formula & symmetry & functional & shear modulus [GPa] & elastic modulus [GPa] \\
\hline
orthorhombic Be$_2$AsN$_3$ & Cmc2$_1$, orthorhombic & r²SCAN & 165 & 390 \\
triclinic Gd$_{16}$Si$_7$O$_{36}$(AsO$_4$) & P1, triclinic & r²SCAN & 52 & 139 \\
cubic ZrPtIn & F$\bar{4}$3m, cubic & r²SCAN & 24 & 69 \\
zincblende InBi & - & r2SCAN+rVV10 & 16 & 43 \\
tetragonal La$_3$CS$_2$ & I4/mmm, tetragonal & r2SCAN+rVV10 & 48 & 121 \\
Th4Ge3Bi & I4/mmm & r2SCAN+rVV10 & 50 & 126 \\
trigonal Ga$_5$Al(BO$_3$)$_6$ & P$\bar{3}$, trigonal & r²SCAN & 122 & 309 \\
trigonal Ta$_2$CSe & P$\bar{3}$m1, trigonal & r²SCAN & 46 & 114 \\
monoclinic Na$_4$LiCu$_5$O$_6$F$_2$ & P2$_1$/m, monoclinic & r²SCAN & 24 & 60 \\
orthorhombic Mg$_5$Co$_2$O$_8$ & Immm, orthorhombic & r2SCAN+U & 106 & 259 \\
triclinic Ca$_2$Y$_2$HfSi$_3$O$_{13}$ & P$\bar{1}$, triclinic & r2SCAN+rVV10 & 67 & 173 \\
Ba4Sc3O8 & I4/mmm & r²SCAN & 55 & 139 \\
monoclinic Ni$_3$PdAu$_2$ & C2/m, monoclinic & r²SCAN & 43 & 119 \\
monoclinic Y$_{11}$W$_{12}$SbO$_{48}$ & Cm, monoclinic & r2SCAN+U & 82 & 215 \\
tetragonal TaVNiPt$_5$ & P4/mmm, tetragonal & r²SCAN & 111 & 290 \\
orthorhombic ErOF & Pnma, orthorhombic & r²SCAN & 50 & 136 \\